Calculated properties

When SrZrTeO6 in No. 149 is calculated with r2SCAN meta-GGA (remark: signs depend on the cell's orientation), the NLO coefficient d22 is 1.45 pm/V.

When AgAlGeS4 in I-4 is calculated with r2SCAN meta-GGA (remark: signs depend on the cell's orientation), the NLO coefficient d14 is -15.3 pm/V and the NLO coefficient d31 is 2.10 pm/V.

We ran r2SCAN meta-GGA on Bi7Ta3O18 in No. 1 (remark: signs depend on the cell's orientation) and found that its NLO coefficient d22 is 0.17 pm/V, its NLO coefficient d16 is -0.14 pm/V, its NLO coefficient d23 is -0.09 pm/V and its NLO coefficient d14 is -0.04 pm/V.

We ran r2SCAN meta-GGA on Hf7ZrO16 in I-4m2 (remark: signs depend on the cell's orientation) and found that its NLO coefficient d31 is -0.24 pm/V.

We ran r2SCAN meta-GGA on ordered Mg0.5Cd0.5Se in No. 115 (remark: signs depend on the cell's orientation) and found that its NLO coefficient d31 is -12.0 pm/V.

When B2SeS2 in No. 109 is calculated with r2SCAN meta-GGA (remark: signs depend on the cell's orientation), the NLO coefficient d33 is 3.76 pm/V and the NLO coefficient d31 is 2.39 pm/V.

When BiGaO3 in No. 26 is calculated with r2SCAN meta-GGA (remark: signs depend on the cell's orientation), the NLO coefficient d33 is -6.80 pm/V, the NLO coefficient d32 is -3.73 pm/V and the NLO coefficient d31 is -0.23 pm/V.

We ran r2SCAN meta-GGA on IrNb3(PO4)6 in No. 146 (remark: signs depend on the cell's orientation) and found that its NLO coefficient d33 is -23.7 pm/V, its NLO coefficient d22 is 18.5 pm/V, its NLO coefficient d31 is 14.4 pm/V and its NLO coefficient d11 is -2.26 pm/V.

We ran r2SCAN meta-GGA on ordered AlSb0.75As0.25 in No. 215 (remark: signs depend on the cell's orientation) and found that its NLO coefficient d14 is -51.4 pm/V.

We ran r2SCAN meta-GGA on half-Heusler LiMgBi (remark: signs depend on the cell's orientation) and found that its NLO coefficient d14 is -77.7 pm/V.

When Nd3CuGeS7 in P63 is calculated with r2SCAN meta-GGA (remark: signs depend on the cell's orientation), the NLO coefficient d31 is 3.85 pm/V and the NLO coefficient d33 is -0.83 pm/V.

When AgZn3InS5 in No. 1 is calculated with r2SCAN meta-GGA (remark: signs depend on the cell's orientation), the NLO coefficient d23 is 0.35 pm/V, the NLO coefficient d22 is 0.33 pm/V, the NLO coefficient d14 is 0.10 pm/V and the NLO coefficient d16 is 0.08 pm/V.

We ran r2SCAN meta-GGA on BaLaAlO4 in No. 19 (remark: signs depend on the cell's orientation) and found that its NLO coefficient d14 is -0.94 pm/V.

When LuYO2(O2) in No. 8 is calculated with r2SCAN meta-GGA (remark: signs depend on the cell's orientation), the NLO coefficient d11 is -0.98 pm/V, the NLO coefficient d31 is 0.69 pm/V, the NLO coefficient d33 is 0.61 pm/V, the NLO coefficient d13 is -0.30 pm/V, the NLO coefficient d32 is 0.08 pm/V and the NLO coefficient d12 is 0.06 pm/V.

When Sr5Zr3F22 in No. 18 is calculated with r2SCAN meta-GGA (remark: signs depend on the cell's orientation), the NLO coefficient d14 is 0.00 pm/V.

When Cu2WTe4 in No. 121 is calculated with r2SCAN meta-GGA (remark: signs depend on the cell's orientation), the NLO coefficient d14 is 133 pm/V.